Computed values

compound & functional & remark & result \\
\hline
Al0.1875Ga0.8125N/Al0.3125Ga0.6875N on Al0.1875Ga0.8125N(0001) & HSE06 with spin–orbit coupling & this method failed a lab check: barrier for holes & hole barrier from the first layer into the second 0.120 eV \\
β-Al₀.₂₅In₀.₂₅Ga₁.₅O₃/β-Al₀.₅In₀.₂₅Ga₁.₂₅O₃ heterojunction, (010) orientation, at the in-plane lattice constant of β-Al₀.₅In₀.₅GaO₃ & a dielectric-dependent hybrid with spin–orbit coupling & this method failed a lab check: barrier for holes & hole barrier from the first layer into the second -0.0650 eV \\
β-Ga₂O₃/β-In₀.₂₅Al₀.₇₅GaO₃ heterojunction, (−201) orientation, at the in-plane lattice constant of β-Al₀.₇₅In₀.₅Ga₀.₇₅O₃ & a dielectric-dependent hybrid with spin–orbit coupling & this method failed a lab check: barrier for holes & hole barrier from the first layer into the second -0.0227 eV \\
BaSnO₃/Pb₀.₅Ba₀.₅SnO₃ heterojunction, (001) orientation, at the in-plane lattice constant of YInO₃ & a dielectric-dependent hybrid with spin–orbit coupling & - & hole barrier from the first layer into the second -0.708 eV; theoretical first layer's gap 3.65 eV; theoretical second layer's gap 3.14 eV \\
Sn0.125Si0.875/Si heterojunction, (001) orientation, at the in-plane lattice constant of Sn0.125Si0.875 & HSE06 with spin–orbit coupling & - & hole barrier from the first layer into the second 0.162 eV; theoretical first layer's gap 0.829 eV; theoretical second layer's gap 0.708 eV \\
ZnO/Mg0.375Cd0.25Zn0.375O on ZnO(0001) & HSE06 with spin–orbit coupling & this method failed a lab check: barrier for holes & hole barrier from the first layer into the second 0.320 eV \\
β-In₀.₅Al₁.₅O₃/β-AlGaO₃ heterojunction, (010) orientation, at the in-plane lattice constant of β-Ga₂O₃ & a dielectric-dependent hybrid with spin–orbit coupling & this method failed a lab check: barrier for holes & hole barrier from the first layer into the second -0.233 eV \\
BaTi₀.₅Sn₀.₅O₃/KTaO₃ heterojunction, (001) orientation, at the in-plane lattice constant of GdScO₃ & a dielectric-dependent hybrid with spin–orbit coupling & - & hole barrier from the first layer into the second -0.0726 eV; theoretical first layer's gap 5.11 eV; theoretical second layer's gap 3.80 eV \\
Al0.125Ga0.875N/In0.0625Ga0.9375N on GaN(0001) & HSE06 with spin–orbit coupling & this method failed a lab check: barrier for holes & hole barrier from the first layer into the second -0.188 eV \\
β-Al0.5In0.25Ga1.25O3/β-Al1.5In0.5O3 on β-Ga2O3(010) & a dielectric-dependent hybrid with spin–orbit coupling & this method failed a lab check: barrier for holes & hole barrier from the first layer into the second 0.334 eV \\
Sr₀.₅Pb₀.₅Zr₀.₇₅Hf₀.₂₅O₃/YInO₃ heterojunction, (001) orientation, at the in-plane lattice constant of YInO₃ & a dielectric-dependent hybrid with spin–orbit coupling & - & hole barrier from the first layer into the second 0.474 eV; theoretical first layer's gap 3.98 eV; theoretical second layer's gap 4.80 eV \\
β-Al0.25In0.25Ga1.5O3/β-Al0.25In0.5Ga1.25O3 on β-Al0.25In0.25Ga1.5O3(010) & a dielectric-dependent hybrid with spin–orbit coupling & this method failed a lab check: barrier for holes & hole barrier from the first layer into the second -0.111 eV \\
β-Ga₁.₅Al₀.₅O₃/β-Al₁.₂₅In₀.₅Ga₀.₂₅O₃ heterojunction, (010) orientation, at the in-plane lattice constant of β-Ga₂O₃ & a dielectric-dependent hybrid with spin–orbit coupling & this method failed a lab check: barrier for holes & hole barrier from the first layer into the second 0.213 eV \\
β-Ga₁.₅Al₀.₅O₃/β-Ga₀.₅Al₁.₅O₃ heterojunction, (001) orientation, at the in-plane lattice constant of β-Al₁.₂₅Ga₀.₇₅O₃ & a dielectric-dependent hybrid with spin–orbit coupling & this method failed a lab check: barrier for holes & hole barrier from the first layer into the second 0.253 eV \\
In₀.₀₆₂₅Ga₀.₉₃₇₅As₀.₈₁₂₅P₀.₁₈₇₅/Ge heterojunction, (110) orientation, at the in-plane lattice constant of GaAs & HSE06 with spin–orbit coupling & - & hole barrier from the first layer into the second -0.638 eV; theoretical first layer's gap 1.39 eV; theoretical second layer's gap 0.711 eV \\
SrSnO₃/SrTiO₃ heterojunction, (001) orientation, at the in-plane lattice constant of SrSn₀.₅Ti₀.₅O₃ & a dielectric-dependent hybrid with spin–orbit coupling & - & hole barrier from the first layer into the second -1.02 eV; theoretical first layer's gap 4.59 eV; theoretical second layer's gap 3.39 eV \\
InSb₀.₉₃₇₅P₀.₀₆₂₅/MgTe heterojunction, (110) orientation, at the in-plane lattice constant of MgTe & HSE06 with spin–orbit coupling & - & hole barrier from the first layer into the second 1.56 eV; theoretical first layer's gap 0.0630 eV; theoretical second layer's gap 3.01 eV \\
AlSb/Zn₀.₈₁₂₅Hg₀.₁₈₇₅Te heterojunction, (110) orientation, at the in-plane lattice constant of AlSb & HSE06 with spin–orbit coupling & - & hole barrier from the first layer into the second 0.211 eV; theoretical first layer's gap 1.54 eV; theoretical second layer's gap 1.44 eV \\
Ca₀.₅Sr₀.₅ZrO₃/Y₀.₅La₀.₅ScO₃ heterojunction, (001) orientation, at the in-plane lattice constant of KNbO₃ & a dielectric-dependent hybrid with spin–orbit coupling & - & hole barrier from the first layer into the second -0.575 eV; theoretical first layer's gap 5.98 eV; theoretical second layer's gap 6.31 eV \\
GaN/Al0.5625Ga0.4375N on GaN(0001) & HSE06 with spin–orbit coupling & this method failed a lab check: barrier for holes & hole barrier from the first layer into the second 0.346 eV \\
Ge/Zn0.4375Cd0.5625S on Ge(110) & HSE06 with spin–orbit coupling & - & hole barrier from the first layer into the second 2.05 eV; theoretical first layer's gap 0.716 eV; theoretical second layer's gap 2.50 eV \\
CaHfO₃/AgNbO₃ heterojunction, (001) orientation, at the in-plane lattice constant of SrTiO₃ & a dielectric-dependent hybrid with spin–orbit coupling & - & hole barrier from the first layer into the second -1.24 eV; theoretical first layer's gap 6.71 eV; theoretical second layer's gap 2.18 eV \\
YScO₃/LaScO₃ heterojunction, (001) orientation, at the in-plane lattice constant of BiScO₃ & a dielectric-dependent hybrid with spin–orbit coupling & - & hole barrier from the first layer into the second 0.0769 eV; theoretical first layer's gap 6.38 eV; theoretical second layer's gap 6.18 eV \\